Q: What does PBEsol ΔSCF on r2SCAN+rVV10 geometries give for a surface Ru atom (bonded to 6 Al and 4 Ru, and to S of the adsorbate; 0.1 Å above the adsorbate-free surface's top heavy atom; one of 2 alike) beside intact adsorbed SO2 on bare RuAl(110) (coverage 1.00 per nm²) (remark: its lab check passed, but had no case like this)?
A: The core-level Ru 3d5/2 binding-energy shift (relative to the substrate's own line) is 0.17 eV.